Co2 Fe2 Ni1 Pt1 (space group P4mm) was studied in EAM (force field), where its K0 equals 204 GPa. Hf1 O8 Ta1 Ti2 (space group Pm) was studied in MACE-MPA-0 (machine-learned potential), where its K0 equals 173 GPa.